Calculated properties

formula  system  theory  remark  Gibbs free energy rise ΔG (25 °C, between the two barrier-defining points of ωB97M-V) [kJ/mol]
aqueous cleavage of the Ti-N bond of Ti(NH2)3-NHTi(NH2)3 (a cluster model of a nitrogen-rich nitride of Ti) by HO2⁻ (keeping its O-O bond)  3 additional explicit H₂O, etchant at 1 mol L⁻¹, path starting with binding of the new group at the metal center  B3LYP-D4/C-PCM  this method missed its lab check; the metal has fewer neighbors than in many solids, so may react far more easily than its film; the metal may hold too few waters; ωB97M-V's barriers on metals are below measured ones; forms with a further bridge, which can be much lower, were left out  38.5
cleavage of the Al–N bond by aqueous OH⁻ in the Al(NH2)2(NH3)-NHAl(NH2)2(NH3) cluster model of AlN  3 more waters included explicitly, 1 mol dm⁻³ etchant, proceeds by hydrolysis  B3LYP-D4/C-PCM  this method missed its lab check; a structure keeps a stray imaginary mode; the metal has fewer neighbors than in many solids, so may react far more easily than its film; the metal may hold too few waters; ωB97M-V's barriers on metals are below measured ones; forms with a further bridge, which can be much lower, were left out  36.2
cleavage of the Ge–O bond by aqueous OH⁻ in the Ge(OGeH3)2(OH)-OGeH3 cluster model of GeO2  3 extra explicit H2O, [etchant] = 1 M, associative pathway  B3LYP-D4/C-PCM  this method missed its lab check  53.5
the aqueous cleavage of the Si-N bond of Si(NHSiH3)2(OH)-NHSiH3 (a cluster model of silicon nitride) by HO2⁻ (keeping its O-O bond)  3 further explicit waters, etchant at 1 mol/L, associative path  B3LYP-D4/C-PCM  this method missed its lab check; ωB97M-V's Si-N barriers are far below those from measured etch rates  70.6
Si-Si cleavage by OH⁻(aq) in silicon modeled as the SiH3-SiH3 cluster  4 extra explicit H2O, [etchant] = 1 M, associative pathway  B3LYP-D4/C-PCM  this method missed its lab check  54.6
the aqueous cleavage of the Si-O bond of Si(OSiH3)(OH)2-OSiH3 (a cluster model of SiO2) by F⁻  1 further explicit water, etchant at 1 mol/L, associative path  B3LYP-D4/C-PCM  this method missed its lab check; with so few waters the barrier may be far off  66.6
oxidation of the Si–H bond in the silicon cluster model Si(SiH3)(OH)2–H by ClO⁻ in aqueous solution  multistep oxidation in 1 M etchant with 3 extra explicit solvent waters  B3LYP-D4/C-PCM  this method missed its lab check; only the oxidant's O transfer was searched, and its Cl transfer may be much faster  54.9
the aqueous cleavage of the Si-H bond of SiH3-H by water (helped by NH3)  3 further explicit waters, etchant at 1 mol/L, associative path  B3LYP-D4/C-PCM  this method missed its lab check; rough, as its top isn't a saddle  108.3
reaction of H3O⁺(aq) with the SiO2 model cluster Si(OSiH3)(OH)2-OH that hydrolyzes the Si–O bond  3 extra explicit H2O, [etchant] = 1 M, associative pathway  B3LYP-D4/C-PCM  this method missed its lab check; probably too high, as the hydronium must stay beside the bond  79.0
aqueous-phase oxidation of Cd(OH)(H2O)2-TeH (a model cluster for CdTe) with Br2 at the Cd-Te bond  multistep oxidation in 1 M etchant with 3 extra explicit solvent waters  B3LYP-D4/C-PCM  this method missed its lab check; rough, as its top isn't a saddle; the metal has fewer neighbors than in many solids, so may react far more easily than its film; the metal may hold too few waters; ωB97M-V's barriers on metals are below measured ones  7.1
aqueous-phase Br2 oxidation of the Ge-H bond in the GeH(GeH3)2-H cluster model of Ge  single-step oxidation in 1 M etchant, 3 extra water molecules treated explicitly  B3LYP-D4/C-PCM  this method missed its lab check; rough, as its top isn't a saddle; ωB97M-V's barriers for Ge and SiGe are far above those from measured etch rates  40.8